{"formula": "pristine (10-10)-oriented slab of wurtzite-phase ZnO", "case": "surface Zn atom (bonded to 3 O, and to Cl of the adsorbate; 0.2 Å below the adsorbate-free surface's top heavy atom) beside the adsorbed product of the step Si2Cl6 → SiCl3* + SiCl3* (SiCl3 = trichlorosilyl), coverage 0.75 × 10¹⁴ cm⁻²", "xc": "r2SCAN on r2SCAN+rVV10 geometries", "remark": "the product may have lower forms", "Bader charge of Zn (ground state) [e]": 1.26, "Bader charge of Zn (with the core hole, counting its charge) [e]": 1.82}
{"formula": "cubic zinc selenide", "case": "N–H complex (N_Se–Hᵢ), charge 0, atom: Zn with 1 N at 1.99 Å and 3 Se at 2.48 to 2.54 Å, 2.0 Å from the defect", "xc": "r2SCAN", "Bader charge of Zn (ground state) [e]": 0.92, "change in the Bader charge of Zn (from the perfect crystal) [e]": 0.11}
{"formula": "OsAl", "sg": "Pm-3m", "case": "Zn on Al's site", "xc": "r2SCAN", "Bader charge of Zn [e]": 0.43, "magnetic moment of Zn [μB]": 0, "relaxation volume [Å³]": 0.0, "shortest Zn-Os distance [Å]": 2.59, "shortest Zn-Al distance [Å]": 3.00}
{"formula": "dimerized (100) face of Si₀.₅Ge₀.₅, each dimer carrying OH on its silicon atom and H on its germanium atom, with the OH groups zigzagging from side to side along the row", "case": "Zn atom (in C2H5Zn; bonded to C, and to O and Ge of the surface) of reacted ZnEt2 (split into C2H5Zn (on Ge and O) and C2H5 (on Si)), coverage 0.82 × 10¹⁴ cm⁻²", "xc": "r2SCAN on r2SCAN+rVV10 geometries", "remark": "one random arrangement of the alloy; other products may be lower", "Bader charge of Zn (ground state) [e]": 0.68, "Bader charge of Zn (with the core hole, counting its charge) [e]": 1.07, "adsorbate's gain of Bader electrons with the core hole (which overstates the charge transfer)": 0.43}